DFT results

With DFT (PBEsol), we obtain for the (101) surface of Mg4AlSn [P4/mmm] (11.6 Å film) a surface energy of 0.6 J/m2.